DFT results

r2SCAN run on C_Si–H complex near the interface between SiO2 and the polar faces of 4H-SiC, interface 2 (SiO2 on the carbon face, (000-1), of 4H-SiC), 3.8 Å into the 4H-SiC (remark: one site in one model; the passivant doesn't stay bonded at the defect; this method missed its lab check) finished: d(C-H), q = 0 = 1.098 angstrom, C-H stretch harmonic vibrational frequency in the 0 charge state = 2849 cm-1, anharmonic ν(C-H), q = 0 = 2597 cm-1, harmonic vibrational frequency of the C-D stretch, charge 0 = 2092 cm-1, anharmonic C-D stretch wavenumber at charge state 0 = 1960 cm-1